{"formula": "Ni2CuGa", "sg": "P4/mmm", "xc": "PET-OMat-S (machine-learned potential)", "bulk modulus B [GPa]": 166}
{"formula": "intermetallic NbZn2Ga", "sg": "#123", "xc": "SevenNet-l3i5 (machine-learned potential)", "G_Hill [GPa]": 41.03, "E_Hill [GPa]": 110.9, "C11 [GPa]": 178.2, "C12 [GPa]": 118.2, "C13 [GPa]": 97.31, "C33 [GPa]": 147.8}
{"formula": "Au2LiNaPb2Te4", "sg": "#3", "case": "[100] axis strained by -3%, remaining dimensions unchanged", "xc": "DFT-HSE06", "remark": "without LO-TO splitting", "ω_max(Γ) [cm^-1]": 220}
{"formula": "Na2PtI6", "sg": "R-3", "case": "+3% uniaxial strain along [11-20], other dimensions held", "xc": "DFT (LDA)", "theoretical band-gap energy [eV]": 0.97}
{"formula": "intermetallic NbZn", "sg": "#11", "xc": "DFT-PBEsol", "frequency of the lowest Γ-point optical mode (negative values denote imaginary frequencies) [cm^-1]": 122.8, "electron-phonon mass enhancement parameter λ": 0.459, "electron mean free path (EMFP) at 300 K [nm]": 4.812}
{"formula": "CoAgInSe3", "sg": "Cm", "xc": "DFT-PBEsol", "remark": "not the ground state", "ΔH_f [eV atom⁻¹]": -0.19}
{"formula": "intermetallic Ta2CrIr", "sg": "#123", "case": "-3.6% biaxial (001) strain at constant perpendicular cell length", "xc": "DFT-PBEsol", "frequency of the lowest Γ-point optical mode (negative values denote imaginary frequencies) [cm^-1]": 121.7}
{"formula": "cinnabar (HgS)", "sg": "P3221", "case": "+0.75% uniaxial strain along [0001]", "xc": "GW (G₀W₀@HSE06)", "theoretical E_g^dir [eV]": 2.677, "experiment": "unstrained HgS (red HgS, P3121): band gap = 2.1 eV"}
{"formula": "Si2SeS3", "sg": "P21", "xc": "r2SCAN+D4", "theoretical band-gap energy [eV]": 3.21}
{"formula": "Ba2SrS3 (barium strontium sulfide)", "sg": "#164", "xc": "MS0", "theoretical E_g^dir [eV]": 3.075}
{"formula": "intermetallic BaPdZnIn", "sg": "#160", "xc": "DFT-PBEsol", "ΔH_f [eV atom⁻¹]": -0.45}
{"formula": "Al3P2Sb", "sg": "#119", "case": "(001) biaxial strain, ε = +2%", "xc": "DFT-r2SCAN", "lattice parameter a [Å]": 4.116, "cell parameter along the c axis [Å]": 16.75, "D_calc [g cm⁻³]": 3.097, "mean nearest-neighbor separation [Å]": 2.457, "minimum first-shell distance around Sb [Å]": 2.621, "longest center-to-vertex distance in the Sb coordination polyhedron [Å]": 2.621}
{"formula": "Sr2MnZnO2Se2", "sg": "Cm", "xc": "r2SCAN+rVV10", "theoretical band-gap energy [eV]": 1.94}
{"formula": "Rb2InBiCl6 (rubidium indium bismuth chloride)", "sg": "#146", "xc": "DD-RSH-CAM", "theoretical band-gap energy [eV]": 3.56}
{"formula": "intermetallic Zr5Ga", "sg": "#65", "xc": "DFT-HSE06", "V/N [Å^3/atom]": 21.5}
{"formula": "GeSe2Ta", "sg": "#187", "xc": "PET-MAD-S 1.6 (machine-learned potential)", "V/N [Å^3/atom]": 22.2}